Simulation summary

## Ag2HgGeTe4 (100) surface (space group I-42m, no. 121), 12.7 Å thin film
HSE12s results
electron affinity: 4.75 eV

## RbIn4I5 (space group I4/m), (100) surface, 10.9 Å film
DFT (PBEsol) results
electron affinity: 2.79 eV